| Formula | Symmetry | System | Theory | Remark | Result |
|---|---|---|---|---|---|
| rutile TiO₂ | No. 136 | migration of the Cl_O–V_O pair, charge state +3 | HSE06 | - | 3D migration barrier 1.80 eV; maximum saddle-point energy of jumps in which the solute moves 0.57 eV |
| monoclinic HfO₂ | No. 14 | migration of the P interstitial, charge state +5 | r2SCAN | - | migration barrier within the (1 0 0) plane 2.34 eV; upper-bound migration barrier for 3D percolation 3.40 eV |
| bulk 2H-MoS₂ | No. 194 | migration of the Si interstitial, charge state +2 | HSE06 | - | migration barrier within the (0 0 1) plane 1.29 eV |
| TaB2 | I41/amd | B migration by the vacancy mechanism, path: the easiest | r2SCAN on a learned potential's paths | - | barrier height for migration 1.35 eV |
| AlAs | - | migration of the K interstitial, charge state +1 | HSE06 | - | 3D migration barrier 1.17 eV |
| TiAl₃ | No. 139 | Al vacancy (V_Al) diffusion, path: the easiest | r2SCAN on a learned potential's paths | - | barrier height for migration 0.92 eV |
| GaSb | - | migration of the O interstitial, charge state 0 | RPA+ on r2SCAN's orbitals | - | 3D migration barrier 1.32 eV |
| InGaZnO4 | - | H migration by the interstitial mechanism, ordered crystalline, charge +1 | RPA+ on HSE06's orbitals | this method missed its lab check | migration barrier along [0 1 0] 0.45 eV |
| Si | - | migration of the S_Si–V_Si pair, charge state 0 | HSE06 | By r2SCAN's final energies the form with 2 unpaired electrons is 0.03 eV lower, but its own barrier failed a test; By HSE06's final energies the form with 2 unpaired electrons is 0.12 eV lower, but its own barrier failed a test | 3D migration barrier 2.03 eV; maximum saddle-point energy of jumps in which the solute moves 1.69 eV |
| luzonite-type InGa3P4 | P-43m | In migration by the interstitial mechanism, charge: 3, path: the easiest | r2SCAN on a learned potential's paths | - | barrier height for migration 0.85 eV |
| 3C-SiC | - | migration of the B interstitial, charge state +1 | RPA+ on HSE06's orbitals | The lowest form's or the saddle's largest moves, in the smaller cell and then in HSE06, add up to over 0.8 Å, so HSE06's value is less sure; this method missed its lab check | 3D migration barrier 1.03 eV |
| BeO | P63mc | Sc migration by the vacancy mechanism, wurtzite, on Be's site, paired with a vacancy of Be, charge -1 | HSE06 | - | migration barrier within the (0 0 1) plane 2.39 eV |
| In₆IrO₁₂ | No. 148 | O vacancy (V_O) diffusion, ion charge: -2, path: the easiest | r2SCAN on a learned potential's paths | - | barrier height for migration 1.02 eV |
| ZnSe | - | migration of the K interstitial, charge state +1 | HSE06 | - | 3D migration barrier 0.67 eV |
| bixbyite Y₂O₃ | - | migration of the Mg interstitial, charge state +2 | r2SCAN | this method missed its lab check | 3D migration barrier 1.05 eV |
| C | - | Cl migration by the interstitial mechanism, diamond-cubic, charge +1 | CCSD(T) embedded in RPA+ | In earlier runs, with the minimum in another orientation, r2SCAN's value in the smaller cell differed from the larger cell's by 0.24 eV; not checked against measurements | 3D migration barrier 0.88 eV |